First-principles data

| compound | space group | case | theory | result |
|---|---|---|---|---|
| Fe6Co | - | (11-20) film, roughly 10 Å in thickness, a {321} face of the cubic parent, outermost iron substituted with aluminum | DFT-r2SCAN | mean density of states in a window of roughly ±0.2 eV centred on EF 0.537 states/eV per atom; degree of spin polarisation around EF -36.77 %; highest spin moment of any atom 2.883 Bohr magnetons |
| Ag4Zn2Ga5 | C2/m, no. 12 | (001) surface plane, thickness t = 12.6 Å | DFT (LDA) | mean density of states in a window of roughly ±0.2 eV centred on EF 0.314 states/eV per atom |
| Ba3AuAg3 | - | (100) film, thickness t ≈ 11 Å (ordered-cell indices), Cd substitution at the outermost Ag sites | optPBE-vdW | mean density of states in a window of roughly ±0.2 eV centred on EF 0.690 states/eV per atom |
| TaCo8 | I4/mmm, no. 139 | - | DFT-PBEsol | mean density of states in a window of roughly ±0.2 eV centred on EF 1.144 states/eV per atom; degree of spin polarisation around EF -59.82 %; polycrystalline shear modulus in the Voigt-Reuss-Hill approximation 112.8 GPa; VRH Young's modulus 293.0 GPa; elastic modulus C11 409.9 GPa; elastic modulus C12 117.9 GPa |
| NbW2 | P-3m1, no. 164 | - | DFT-HSE06 | mean density of states in a window of roughly ±0.2 eV centred on EF 0.366 states/eV per atom |
| RuGaO4 | - | (001) film, ~8 Å thick ({101} of the parent tetragonal lattice), outermost O replaced by S | DFT-PBEsol | mean density of states in a window of roughly ±0.2 eV centred on EF 0.415 states/eV per atom |
| Pt3In | I4/mmm, no. 139 | - | BLYP | mean density of states in a window of roughly ±0.2 eV centred on EF 0.849 states/eV per atom; Fermi-surface average of vF 3.521 10⁵ m/s |
| AuAg4In | C2/m, no. 12 | (100) surface plane, thickness t = 8.7 Å | r²SCAN+SOC | mean density of states in a window of roughly ±0.2 eV centred on EF 0.272 states/eV per atom |